First-principles data

Task: estimate the DFT-HSE06 result for an O vacancy near the interface of amorphous SiO2 on amorphous InGaZnO4 (5.3 Å into the amorphous InGaZnO4 from interface 2, at a site bonded to 2 In + 2 Zn, Fermi level at the VBM of amorphous InGaZnO4, against O2 molecules) (remark: one site in one model; not checked against measurements).
Answer: formation energy (q = 0) 3.48 eV

Task: estimate the optB88-vdW//rev-vdW-DF2 result for Ta(C2H4)Br4/Al3Ta(110) (Al-terminated) (remark: the same calculation in rev-vdW-DF2 missed its lab check).
Answer: formation energy referenced to solid Ta and gas-phase HBr, CH4 and H2 -3.75 eV